At the r2SCAN level, lithium chromium telluride (LiCrTe2) (P-3m1, No. 164) shows a bulk modulus K of 41 GPa. At the r2SCAN level, Zr5Cd4PbB8 (P-3m1) (remark: with most of the surface rearranged) shows a mean specific surface energy of the Wulff polyhedron of 0.58 J/m^2, a surface area fraction of the dominant form on the equilibrium crystal shape of 79 % and an elongation of the equilibrium crystal habit of 1. At the r2SCAN+rVV10 level, Na2Ba4C12H7 (P-3m1, No. 164) shows a calculated band-gap energy of 0.0 eV. According to the study of adsorption in HSE06 (starting from r2SCAN's structures), a (112)-oriented surface of cerium palladium oxide (Ce3Pd2O8) (I4/mmm, No. 139) has an E_ads of H2O (HSE06) of -1.35 eV, an E_ads of NH3 (HSE06) of -1.78 eV and a HSE06-calculated ΔΔE_ads(H2O − NH3) of 0.43 eV.